Calculated properties

## low-density amorphous InGaZnO4 (5.53 g/cm³), O atom (bonded to 2 Ga and 1 Zn; 3.87 Å from the defect) at an O vacancy (charge +2; the missing O was bonded to 1 Ga and 3 Zn; nearest metals Ga at 2.3 Å, Zn at 2.6 Å, Zn at 3.1 Å, Zn at 3.5 Å and Ga at 3.6 Å)
r2SCAN meta-GGA results
remark: such values missed their lab check; a learned potential made the glass
NQCC C_Q for ¹⁷O: 5.76 MHz
asymmetry parameter of the nuclear quadrupole interaction: 0.26